First-principles data

| compound | system | theory | remark | vacuum level at the polarization's positive face minus that at its negative face [eV] |
|---|---|---|---|---|
| polar o-phase (Pca21) Hf0.5Zr0.5O2 (001) film with 6 layers of metal ions and vacuum on both sides | polar axis c, Hf and Zr in alternate planes, with 1 HCl taken up on each face per 26 Å² cell, faces named by its polarization as cut | PBEsol on r2SCAN+rVV10 geometries | not checked against measurements; the film left that phase as it relaxed, and what it became depends on the search; sensitive to the arrangement of H | 0.00 |
| a free-standing (101) film of 8 cation layers cut from polar orthorhombic (Pca21) HfO2 | polar axis c, with 1 × (O replaced by N on the positive face and H⁺ added on the negative face) per 36 Å² cell | PBEsol on r2SCAN+rVV10 geometries | not checked against measurements; sensitive to the arrangement of H | 0.71 |